DFT results

monoclinic ordered W0.25Mo0.75S2 in Cm, isolated sheet, 2 layers by r2SCAN+D3(BJ) → cleavage energy 0.5 J/m2
tetragonal Ba2FeNbO6 (barium ferroniobate) in P4/mmm, neutral argon interstitial defect, 30-atom cell by DFT (PBEsol) (remark: not the ground state) → near-Fermi-level density of states (DOS, window half-width ≈ 0.4 eV) 0.213 states/eV per atom, spin polarisation near the Fermi level -46.15 %, net spin magnetic moment per cell 11.64 Bohr magnetons, highest spin magnetic moment among all atomic sites 3.269 Bohr magnetons
monoclinic ZnMg2Cl6 in C2/m, isolated sheet, 1 layer by HSE06@PBE → calculated band-gap energy 6.6 eV
monoclinic ordered Sn0.25Ge0.125Si0.625 in Cm, phosphorus at the silicon position (site 8 of 10), 1 in 30 by DFT (PBEsol) → calculated ε(lowest unoccupied) − ε(highest occupied) 0.000 eV
orthorhombic platinum monosilicide, neutral vacancy on the platinum sublattice, 32-atom cell, Pt-rich by DFT (PBEsol) → defect formation enthalpy ΔHf 1.8 eV
GaSe (gallium monoselenide), arsenic at the selenium position in a sheet, 1 in 18 by MACE-MPA-0 (machine-learned potential) → substitutional energy 1.3 eV
Sb2SeTe2 in R3m, sheet, 2 layers by PBE+D3(BJ) (remark: doubtful) → electron affinity χ 4.9 eV
trigonal PtSnS2Se2 in P3m1, nitrogen at the sulfur position (next to 3 Pt), 1 in 8 by DFT-LDA (remark: doubtful: it includes the strain energy of another functional's geometry) → substitutional energy 3.1 eV
tetragonal HfGeSi4N8 in I-4 by DFT (PBEsol) → electron effective mass m* 0.51 m₀
Ga2Se3, (010) film, about 12 Å thick, with S for the outermost Se by DFT (PBE) → average nearest-neighbor distance 2.367 Å, separation of the outermost nuclei along the surface normal 10.02 Å, shortest interatomic distance between a substituted site and the remainder of the film 2.224 Å
hcp copper (0001), 8.4 Å film by vdW-DF-cx → calculated band-gap energy 0.0 eV; vs observed: bulk Cu (phase not stated): band gap 0 eV (a metal, no gap)
hexagonal WN (tungsten mononitride) in P63mc, (10-10) facet, 10.0 Å film by DFT (PBEsol) → surface formation energy 1.4 J/m2
cubic Ge3N4 (trigermanium tetranitride) in I-43d, carbon at the nitrogen position, 1 in 16 by DFT (PBEsol) → cell parameter a 6.832 Å, average distance from the dopant site to its 3 nearest neighbors 1.900 Å, change in average atomic volume 1.037 %
tetragonal Sn3CSi12 in I-4m2 by r2SCAN meta-GGA → formation energy from the elements 0.3 eV per atom
wurtzite CdS in P63mc by HSE06@PBE → calculated widest DOS gap near the Fermi level EF 2.229 eV, calculated ε(lowest unoccupied) − ε(highest occupied) 2.229 eV; vs observed: band gap 2.42 eV (bulk)
cubic ordered Ba0.25Sr0.75 in Fm-3m, neutral vacancy on the barium sublattice, 32-atom cell by r2SCAN meta-GGA → mean radial shift ⟨Δr⟩ of the defect's first neighbours (negative if inward) -0.196 Å, displacement d_max of the most displaced host atom 0.196 Å